ZnMgSeS [P3m1, no. 156] | DFT-r2SCAN | largest linear electro-optic coefficient 1.60 pm/V | maximum n³r 17.8 pm/V | largest n³r divided by the dielectric constant along the field 2.29 pm/V
aluminum orthotantalate (AlTaO4) [Pnc2, no. 30] | DFT-r2SCAN | largest linear electro-optic coefficient 4.98 pm/V | maximum n³r 42.6 pm/V | largest n³r divided by the dielectric constant along the field 2.29 pm/V
TiTa(PO4)3 [R3c] | DFT-r2SCAN | largest linear electro-optic coefficient 1.20 pm/V | maximum n³r 6.98 pm/V | largest n³r divided by the dielectric constant along the field 0.63 pm/V
SnCa2GeN4 [Pmn21, no. 31] | DFT-r2SCAN | largest linear electro-optic coefficient 0.83 pm/V | maximum n³r 11.3 pm/V | largest n³r divided by the dielectric constant along the field 0.93 pm/V
SmTlP2Se6 [P21, no. 4] | r2SCAN and r2SCAN+rVV10 | largest linear electro-optic coefficient 4.01 pm/V | maximum n³r 79.9 pm/V | largest n³r divided by the dielectric constant along the field 6.88 pm/V
Zr3GeO8 [I-42m] | DFT-r2SCAN | largest linear electro-optic coefficient 2.75 pm/V | maximum n³r 28.4 pm/V | largest n³r divided by the dielectric constant along the field 1.23 pm/V
InPSe3S [P1, no. 1] | r2SCAN and r2SCAN+rVV10 | largest linear electro-optic coefficient 11.6 pm/V | maximum n³r 189 pm/V | largest n³r divided by the dielectric constant along the field 19.9 pm/V
ZnK2P4O12 [Cc, no. 9] | DFT-r2SCAN | largest linear electro-optic coefficient 1.16 pm/V | maximum n³r 4.45 pm/V | largest n³r divided by the dielectric constant along the field 0.49 pm/V